Calculated properties

YScCS (space group P63mc), (11-20) surface, 5.3 Å film / HSE06 / electron affinity (EA) 2.82 eV
BeCd4S5 (space group I-4) / PBEsol / bulk modulus B0 67 GPa
Pt3ZrTeSe7 (space group P3m1), S substituting for Se (site 7 of 7), 1 in 21 / r²SCAN+D3(BJ) (remark: doubtful: the average over energy may be far from the value at the Fermi level itself, and can even change the other way) / mean density of states in a window of roughly ±0.4 eV centred on EF 0.210 states/eV per atom
Sn3Te4 (space group R-3m), As substituting for Sn (site 2 of 2), 1 in 12 / r2SCAN (remark: doubtful: it includes the strain energy of another functional's geometry) / energy of substitution 0.72 eV
Ge2Si2C (space group Imm2), (100)-oriented surface, 7.1 Å slab / AM05 (remark: doubtful: the cells may differ in a second way, such as a distortion that only some of them made, so their differences needn't come from the stated change) / mean density of states in a window of roughly ±0.2 eV centred on EF 0.239 states/eV per atom
Cu2TlInS4 (space group I-4), Cd_In, 1 out of 4 / HSE06 (remark: doubtful: it includes the strain energy of another functional's geometry) / energy of substitution 0.92 eV
MgZr2As2 (space group P4/mbm), W substituting for Zr, 1 in 12 / optB88-vdW / mean density of states in a window of roughly ±0.4 eV centred on EF 0.569 states/eV per atom
Ta3V2Re6Si (space group Cmmm) / PET-MAD-S 1.6 (machine-learned potential) / average volume per atom 15.0 Å3/atom
HfTiGe (space group P31m), Mo_Hf, 1 out of 9 / PBEsol / energy of substitution 1.10 eV
ordered In0.5GaAl0.5O3 (space group C2/c) / PBEsol (remark: doubtful) / mh* (harmonic average over directions) 2.114 m_0
Ti5Ni3 (space group P4/mmm) / r²SCAN+rVV10 / calculated band gap Eg 0.00 eV
HfPt2S2Se4 (space group P3m1), Cl substituting for S (next to 3 Hf), 1 in 8 / rVV10 / energy of substitution 0.07 eV
MgPt5Pd2 (space group I4/mmm), (100) surface, 9.7 Å film / BEEF-vdW / vacuum work function 5.34 eV
ordered GeS0.5Te0.5 (space group P2_1/m), (110)-oriented surface, 16.4 Å slab / HSEsol+SOC / electron affinity (EA) 4.17 eV
Ti6Ru5Ir (space group Immm), Mn_Ti (next to 2 Ir and 6 Ru), 1 out of 12 / HSE06 / mean density of states in a window of roughly ±0.4 eV centred on EF 0.141 states/eV per atom / spin polarization near the Fermi level -6.43 % / total spin magnetic moment of the cell 4.839 μB / max. atomic spin moment ms 4.308 μB
PbO2 (space group C2/m), (110)-oriented surface, 8.8 Å slab / LDA / electron affinity (EA) 6.67 eV